Compound	Space group	System	Functional	Remark	Result
ordered Sc0.5Al0.5N(11-20) surface	No. 156	8.3 Å thick film	HSE06	-	calculated band gap 3.1 eV
Al5 Ni2 Pt1 Ru2	No. 123	-	PET-OMat-S (machine-learned potential)	-	cell volume per atom 13 Å^3/atom
Bi1 Sb1 Se3	No. 8	two-dimensional structure, 2-layer	PBE+D3(BJ)	doubtful	ionization potential (IP) 5.5 eV
ordered Hf0.5Zr0.5S2	No. 164	neutral S-site vacancy (site 3 of 4), 36-atom supercell	LDA	-	total spin moment m_s of the cell 0.000 μB; max. atomic spin moment m_s 0.000 μB